Calculated properties

CuPd$_4$Mg$_2$Sb in R$\bar{3}$m, No. 166 by r2SCAN => states at the Fermi level per eV per atom of its element (Pd 4d) 0.23, states at the Fermi level per eV per atom of its element (Cu 3d) 0.10, states at the Fermi level per eV per atom of its element (Sb 5s) 0.058, states at the Fermi level per eV per atom of its element (Sb 5p) 0.58
Pt$_2$Mg$_5$Sr in Immm, No. 71 by r2SCAN => states at the Fermi level per eV per atom of its element (Sr 4d) 0.89, states at the Fermi level per eV per atom of its element (Pt 5d) 0.18